First-principles data

Q: What does DFT-r2SCAN give for TaCo (space group Pnma, orthorhombic)?
A: The absorption of a small sphere in water (400 to 700 nm) is 9.3 μm²/μm³ and the absorption of a small sphere in water (700 to 1350 nm) is 3.3 μm²/μm³.

Task: estimate the r2SCAN+U+rVV10 result for LiTiBr4 (space group P2/m, monoclinic).
Answer: net moment 0.00 μB/atom